When ZrTi6N7 (C2/m) (ε_biax = -0.75% in the (001) plane) is calculated with GFN1-xTB (tight binding), the energy relative to the unstrained cell is 0.960 meV/atom and the mean in-plane stress, positive in tension is -3.175 GPa.

We ran PBEsol on a 2D sheet of GeSb2Te4 (biaxial strain ε_∥ = +1.5%) and found that its energy relative to the unstrained cell is 3.304 meV/atom and its mean in-plane stress, positive in tension is 1.615 N/m.

We ran r2SCAN on B1 CaSe (+3.38% shear deformation between [001] and [110]) and found that its energy relative to the unstrained cell is 2.745 meV/atom and its shear stress is 1.003 GPa.

We ran PBE+D3(BJ) on Hf3SnS8 (P-3m1) (+3% biaxial strain parallel to (0001), zero out-of-plane strain) (remark: doubtful) and found that its energy relative to the unstrained cell is 19.16 meV/atom.

When Pb2SeTe (P4mm) (+1% uniaxial strain along [001]) is calculated with PBEsol, the energy relative to the unstrained cell is 0.672 meV/atom and the uniaxial stress, positive in tension is 0.710 GPa.

When PbSnSeTe (P4/mmm) (+1.2% shear deformation between [110] and [001]) is calculated with LDA, the energy relative to the unstrained cell is 0.241 meV/atom and the shear stress is 0.222 GPa.

When Pd2Ni2GeSi3 (Pm) (-1.5% [001] uniaxial strain) is calculated with MACE-MPA-0 (machine-learned potential), the energy relative to the unstrained cell is 1.204 meV/atom and the uniaxial stress, positive in tension is -1.842 GPa.

When HfMoN2 (P-6m2) (ε_biax = +1.2% in the (11-20) plane) is calculated with PET-OMat-S (machine-learned potential), the energy relative to the unstrained cell is 5.402 meV/atom and the mean in-plane stress, positive in tension is 6.468 GPa.

When a 2D sheet of ordered W0.5Mo0.5O3 (biaxial strain ε_∥ = +1.5%) is calculated with SevenNet-l3i5 (machine-learned potential), the energy relative to the unstrained cell is 6.946 meV/atom and the mean in-plane stress, positive in tension is 3.989 N/m.

When GeSiN2O (Cm) (-1.5% biaxial strain in the (001) plane, other dimensions held) is calculated with PBE+D3(BJ), the energy relative to the unstrained cell is 5.577 meV/atom and the mean in-plane stress, positive in tension is -4.338 GPa.

When ordered NiSe0.5S0.5 (P-6m2) (+3% [1-100] uniaxial strain, lateral dimensions fixed) is calculated with SevenNet-l3i5 (machine-learned potential), the energy relative to the unstrained cell is 5.541 meV/atom and the uniaxial stress, positive in tension is 3.853 GPa.

We ran Tersoff (force field) on zinc-blende ZnO (+1.8% shear deformation between [001] and [110]) and found that its energy relative to the unstrained cell is 0.666 meV/atom and its shear stress is 1.000 GPa.

We ran optB88-vdW on Hf2Sn2Se3S5 (Cm) (+3% shear deformation between [010] and [100]) and found that its energy relative to the unstrained cell is 1.912 meV/atom and its shear stress is 0.826 GPa.

When a 2D sheet of Sb2S3 (uniaxial strain of -0.8% parallel to the shortest primitive vector) is calculated with PET-OMAD-S (machine-learned potential), the energy relative to the unstrained cell is 0.226 meV/atom and the uniaxial stress, positive in tension is -0.388 N/m.

When InBAl2As4 (Pm) (-2.4% [100] uniaxial strain) is calculated with SevenNet-0 (machine-learned potential), the energy relative to the unstrained cell is 2.404 meV/atom and the uniaxial stress, positive in tension is -1.361 GPa.

When L10 NiZn (ε_biax = +1% in the (001) plane) is calculated with PET-MAD-S 1.6 (machine-learned potential), the energy relative to the unstrained cell is 0.621 meV/atom and the mean in-plane stress, positive in tension is 0.824 GPa.

When Ga3AlPAs3 (Cm) (+2.4% biaxial strain in the (010) plane) is calculated with GFN1-xTB (tight binding), the energy relative to the unstrained cell is 9.168 meV/atom and the mean in-plane stress, positive in tension is 2.665 GPa.

When LaMn2Si2 (I4/mmm) (+1.5% [110] uniaxial strain) is calculated with MACE-MPA-0 (machine-learned potential), the energy relative to the unstrained cell is 1.757 meV/atom and the uniaxial stress, positive in tension is 2.119 GPa.

We ran r2SCAN on ordered Ga0.5Al0.5Sb (C2/m) (ε_biax = -1% in the (001) plane) (remark: doubtful) and found that its energy relative to the unstrained cell is 1.979 meV/atom.

We ran MACE-MPA-0 (machine-learned potential) on RbCaInP2 (P-4m2) (+2.4% biaxial strain parallel to (001), zero out-of-plane strain) and found that its energy relative to the unstrained cell is 5.443 meV/atom and its mean in-plane stress, positive in tension is 0.994 GPa.

When CaIn2 (P63/mmc) (+2.4% biaxial strain parallel to (0001), zero out-of-plane strain) is calculated with MACE-MPA-0 (machine-learned potential), the energy relative to the unstrained cell is 8.786 meV/atom and the mean in-plane stress, positive in tension is 1.996 GPa.

When Na2CO3 (C2/m) (ε_biax = +2% in the (010) plane) is calculated with r2SCAN, the energy relative to the unstrained cell is 2.489 meV/atom and the mean in-plane stress, positive in tension is 1.790 GPa.

When ScGe2SbTe5 (P3m1) (ε_biax = +2% in the (0001) plane) is calculated with LDA, the energy relative to the unstrained cell is 6.136 meV/atom and the mean in-plane stress, positive in tension is 1.707 GPa.

When Sn2Si3CGe4 (R3m) (ε_biax = +3% in the (0001) plane) is calculated with PET-OMAD-S (machine-learned potential), the energy relative to the unstrained cell is 17.48 meV/atom and the mean in-plane stress, positive in tension is 4.192 GPa.

We ran SevenNet-l3i5+D3(BJ) (machine-learned potential) on ordered WS0.5Se1.5 (P3m1) (+1% [1-100] uniaxial strain) and found that its energy relative to the unstrained cell is 0.740 meV/atom and its uniaxial stress, positive in tension is 1.251 GPa.

When a 2D sheet of NbW2S6 (uniaxial strain of -1.2% parallel to the shortest primitive vector) is calculated with PET-MAD-S 1.6 (machine-learned potential), the energy relative to the unstrained cell is 1.568 meV/atom and the uniaxial stress, positive in tension is -1.399 N/m.

When InS (C2/m) (ε_biax = +3% in the (010) plane) is calculated with LDA, the energy relative to the unstrained cell is 12.76 meV/atom and the mean in-plane stress, positive in tension is 2.953 GPa.

We ran rev-vdW-DF2 on Ge2SbGaTe5 (P3m1) (-4.5% biaxial strain parallel to (0001), zero out-of-plane strain) and found that its energy relative to the unstrained cell is 40.27 meV/atom and its mean in-plane stress, positive in tension is -5.526 GPa.

We ran rigid-ion Morse (force field) on ilmenite-type ZnSnO3 (R-3) (ε_biax = +1.5% in the (0001) plane) and found that its energy relative to the unstrained cell is 5.379 meV/atom and its mean in-plane stress, positive in tension is 5.024 GPa.

We ran SevenNet-l3i5 (machine-learned potential) on Sc5InN6 (Cmmm) (ε_biax = +2% in the (100) plane) and found that its energy relative to the unstrained cell is 10.38 meV/atom and its mean in-plane stress, positive in tension is 6.723 GPa.

When BaSi2 (P6/mmm) (+0.5% [1-100] uniaxial strain) is calculated with MACE-MPA-0 (machine-learned potential), the energy relative to the unstrained cell is 0.073 meV/atom and the uniaxial stress, positive in tension is 0.187 GPa.

When fluorite CaF2 (+2% biaxial strain parallel to (001), zero out-of-plane strain) is calculated with WC, the energy relative to the unstrained cell is 6.900 meV/atom and the mean in-plane stress, positive in tension is 3.863 GPa.